Calculated properties

[LAK on r2SCAN geometries] amorphous mixed oxide of indium, gallium and zinc in the atomic proportions 2:1:1, O atom (bonded to 3 In and 1 Zn; 2.39 Å from the defect) at an O vacancy (charge 0; the missing O was bonded to 3 In and 1 Zn; nearest metals Zn at 1.5 Å, In at 2.1 Å, In at 2.1 Å, In at 2.6 Å and In at 3.5 Å) (remark: such values missed their lab check; a learned potential made the glass; it may ionize in a larger cell; the sign means little, as η is near 1): C_Q (e²qQ/h) of ¹⁷O = -3.43 MHz
[r2SCAN + Kubo-Greenwood on PBEsol geometries] tantalum metal (Ta) (Im-3m), Hf randomly substituted for Ta, mean over directions with stationary atoms, 12.0 defects for every 100 sites of the host lattice: ρ0 = 11.5 micro-ohm cm, ρ_res/c (c = defect concentration) = 0.96 μΩ cm per % of sites
[DD-PBE0] interstitial H in a non-crystalline In-Ga-Zn mixed oxide (In:Ga:Zn = 1:1:4 by moles of metal), EF at CBM, ½H2 as reference state, 156-atom structure no. 1 (remark: a learned potential made the glass; not checked against measurements): ΔEf(q = -1) at the lowest-energy site, with q = -1 limited to the hydride = 0.39 eV
[r²SCAN] hydrogen at a Σ = 7 (111) twist boundary in an fcc copper bicrystal, 1.16 nm² per solute atom (remark: this method missed its lab check): energy change on moving the solute from an interstitial site in bulk Cu to the most stable segregation site = -0.16 eV
[PW6B95-D3(BJ)//ωB97X-D3(BJ)] reactant complex of the gas-phase reaction HfCp2Cl2 + Si(NH2)4 → Hf(NH2)Cp2Cl + SiCl(NH2)3, singlet; second reactant: a molecular model of an amino group; surface modeled: silicon nitride (remark: not checked against measurements): ΔH(298 K) relative to separated reactants = -35.7 kJ/mol
[HISS] W at the Hf site near the interface of a-HfO2 on ML WSe2, 2.7 Å from interface 1 in a-HfO2, coordinated by 7 O (remark: one site in one model; includes a wider rearrangement of the stack; not converged with the cell's size; the same calculation in HSE06 missed its lab check): effective Hubbard correlation energy U of the defect at charge 0 = 1.01 eV, effective Hubbard correlation energy U of the defect at charge -1 = 0.25 eV
[r²SCAN] amorphous In-Zn oxide (In:Zn = 5:1), In atom (bonded to 6 O and 1 H; to 6 O without the defect; 1.98 Å from the defect) at interstitial H (charge -1; as H on metal; nearest metals In at 1.9 Å, In at 2.0 Å, In at 2.9 Å, Zn at 3.1 Å and Zn at 3.4 Å) (remark: such values missed their lab check, which had only other elements; a learned potential made the glass; usually not the lowest form at this charge): C_Q (e²qQ/h) of ¹¹⁵In = -166 MHz, electric-field-gradient (EFG) asymmetry η = 0.73
[r2SCAN+rVV10] V single atom on defective free-standing 1H-WSe2 monolayer with a four-atom vacancy (1 W + 3 neighbouring Se) cut from the upper side (remark: not checked against measurements; the atom falls into the opening, which then holds it; a hop in from further out wasn't calculated; leaving the opening costs more): out-of-plane diffusion barrier across the sheet from the top side, from the landing site = 0.00 eV, through-layer migration barrier for an atom landing on the lower face, relative to its landing site = 0.00 eV
[HSE] C (Fd-3m), Al on C's site next to Mg on C's site, charge +1, spin 1, about C3v symmetry: spin population summed over all Al atoms = 0.00 electrons, spin population summed over all C atoms = 1.90 electrons, spin population summed over all Mg atoms = 0.10 electrons
[r2SCAN ΔSCF on r2SCAN+rVV10 geometries] bare m-HfO2(-111) surface, surface Hf atom (bonded to 6 O, and to O of the adsorbate; 1.1 Å below the adsorbate-free surface's top heavy atom) beside intact adsorbed SiMe3(OMe), coverage 0.76 × 10¹⁴ cm⁻² (remark: its lab check passed, but had no case like this; less sure for a transition metal in a compound): Hf 4f7/2 chemical shift referenced to the substrate's own Hf 4f7/2 line = 0.33 eV, Hf 4f7/2 BE shift from the substrate line (initial-state part only) = 0.28 eV, final-state (screening) contribution to the Hf 4f7/2 binding energy shift from the substrate line = 0.05 eV
[r²SCAN] C on Ga's site with added H near the interface of SiO2 on the polar faces of GaN, 3.7 Å into the GaN from interface 1, the Ga face, (0001), of GaN against SiO2 (remark: one site in one model; a metastable level in HSE06; the passivant doesn't stay bonded at the defect; the same calculation in HSE06 missed its lab check): (+2/+1) charge transition level above the VBM of GaN = 1.52 eV, (+1/0) charge transition level above the VBM of GaN = 1.03 eV
[rev-vdW-DF2] OH adsorbed on Mo(321) precovered with 1.2 PhEt per nm², 1.67 nm² cell, PhEt: ethylbenzene: shortest adsorbate-to-substrate O–Mo bond distance = 2.12 Å, d(O–H) in the adsorbate = 0.97 Å
[rev-vdW-DF2] Cl loss from Si2Cl6* to give SiCl2SiCl3* and Cl* on the Si-terminated (111) facet of NiSi2 already carrying 15.6 Ni adatoms per nm², surface cell area 1.15 nm² (remark: this method missed its lab check on clean surfaces' barriers; the saddle is mainly another motion than the bond's breaking): ETS − EIS, with the adsorbed reactant as initial state = 0.12 eV, transition-state energy referenced to the vapour-phase reactant = -0.90 eV
[DLPNO-CCSD(T)/CBS//B3LYP-D4 plus ωB97M-V/SMD solvation with no outer waters] formation of the neutral complex [Ge(C6H4O2)(H2O)] from [Ge(H2O)4]²⁺ and C6H4O2²⁻ with release of 3 H2O in aqueous solution, ligand, in any protonation state: catecholate (remark: the same calculation in ωB97M-V/SMD missed its lab check; the method's mean absolute error on like measurements is 9.5 log units): log K for binding at 25 °C = 54.7
[HISS + one-dimensional multiphonon theory with HSE06 coupling] indium gallium zinc oxide (InGaZnO4) (P2/m), Al_{Ga}–F_{i} center, ordered-cation model, N↑ − N↓ equivalent to 2 μB at q = +1 and 1 μB at q = 0 (remark: the same atoms are lower as another defect; from an extrapolated curve; other routes probably dominate; such values missed their lab check badly, and real capture can be far faster): direct non-radiative multiphonon capture cross-section for electrons at 300 K, defect initially in charge state +1 = 2.7e-21 cm²
[rev-vdW-DF2] O absorbed interstitially just beneath the CoSi(100) surface with Co/Si termination, weakest-bound O at 10.3 atoms/nm² (8/cell), most stable subsurface site at depth ≤ 2.15 Å, others still adsorbed (remark: this method missed its lab check on pure metals; reference state: metastable, as a structure with a displaced host atom lies lower): E − E(O on surface) = 1.22 eV